Simulation summary

Q: What does HSE06 on r²SCAN+rVV10 geometries give for lanthanum and niobium co-doped ZrO$_{2}$, monoclinic P21/c polymorph, 6.25% and 6.25% of cation sites respectively (epitaxially strained to the (001) plane of the polar phase at +2% biaxial strain, in its own lowest-energy orientation, single Zr$_{28}$La$_{2}$Nb$_{2}$O$_{64}$ SQS) (remark: not checked against measurements)?
A: The HOMO offset relative to the polar Pca2_1 film, with levels aligned at the anions is 0.02 eV and the conduction band minimum relative to that of the polar Pca21 film (aligned at the anions) is -0.10 eV.

Q: What does r2SCAN meta-GGA give for the (N$_\text{Se}$ + Re$_\text{W}$) complex in 2H-tungsten diselenide (2H polytype, at the measured lattice, charge 0, Cs symmetry, local vibrational mode: the 3rd highest of 4, mainly a stretch of Re-N)?
A: The mode kinetic energy fraction on the defect N is 0.96, the fraction of the mode's kinetic energy on a Re atom 2.04 Å from the defect's N atom is 0.02 and the angle between the c axis and the displacement of the defect N atom is 42 degrees.